First-principles data

According to r²SCAN+rVV10, a C atom (bonded to 2 N) of gaseous 1,3-dimethylimidazol-2-ylidene (IMe) (isolated molecule) has a C–N bond length of 1.36 Å.
According to r2SCAN, interstitial N at the asymmetric 52.2° grain boundary (3 -4 0)/(2 -11 10) (Σ75) in bcc Mo (site ranked 76 of 147 from the most stable by a learned potential, 0.67 solute atoms per nm²) (remark: not checked against measurements) has a solute segregation energy with respect to the most stable solute site in bulk Mo (negative for attraction) of -0.96 eV.
At the B2GP-PLYP-D3(BJ)//ωB97X-D3(BJ) level, the gas-phase DEA reaction C$_2$F$_5$CH=CH$_2$ + e⁻ → CH$_2$CHCF$_2$CF$_2$ + F⁻ (parent molecule: 3,3,4,4,4-pentafluoro-1-butene) (remark: not checked against measurements) shows a thermodynamic threshold energy at 0 K of 1.90 eV.
At the PBEsol level, cuprostibite (Cu$_2$Sb) (remark: not checked against measurements) shows a ħ²ω_p² (Drude, E ∥ a) of 47.4 eV² and a c-axis Drude plasma energy squared of 35.1 eV².